Simulation summary

KSbTeO₆ (#163)
functional: hybrid DFT (HSE06)
calculated band gap: 4.70 eV